{"formula": "BiTi2LaO6", "sg": "#155", "xc": "PBEsol", "electronic DOS in a window of about ±0.2 eV centered on the Fermi energy [states/eV per atom]": 0.404}
{"formula": "CuCaSi", "sg": "#189", "xc": "PBEsol", "electronic DOS in a window of about ±0.2 eV centered on the Fermi energy [states/eV per atom]": 0.503, "Voigt–Reuss–Hill shear modulus [GPa]": 45.36, "Hill-averaged Young's modulus [GPa]": 113.9, "elastic constant C11 [GPa]": 117.2, "elastic constant C12 [GPa]": 48.76, "elastic constant C13 [GPa]": 55.34}